| crystal | symmetry | case | theory | remark | average displacement of first-nearest-neighbor atoms away from the defect site [Å] | largest host-atom relaxation distance [Å] |
|---|---|---|---|---|---|---|
| BaMg11Zn intermetallic | C2/m, no. 12 | neutral Ba vacancy, 52-atom supercell | r2SCAN | - | -0.014 | 0.091 |
| D022 NbAl3 | - | neutral Nb vacancy, 36-atom supercell | r2SCAN | - | -0.027 | 0.118 |
| Ti10FeSb5 | C2 | neutral Sb vacancy (next to 2 Fe and 8 Ti), 32-atom cell | r2SCAN | doubtful | -0.187 | 0.241 |
| Cu2ZnGeS2Te2 | Fmm2, no. 42 | neutral Ge vacancy, 32-atom supercell | r2SCAN | - | -0.074 | 0.342 |
| CaScPt2Ga2 | P-3m1 | neutral Pt-on-Ga antisite, 36-atom cell | r2SCAN | - | -0.012 | 0.182 |
| D019 TiAl3 | - | neutral Al vacancy, 48-atom supercell | r2SCAN | - | -0.023 | 0.072 |
| Ti2RuB2 (titanium ruthenium boride) | P4/mbm, no. 127 | neutral antisite Ru on the Ti sublattice, 30-atom supercell | r2SCAN | - | -0.019 | 0.034 |
| HfZrO4 (hafnium zirconium oxide) | I41md, no. 109 | neutral antisite Hf on the Zr sublattice, 48-atom supercell | HSE06 | - | -0.004 | 0.009 |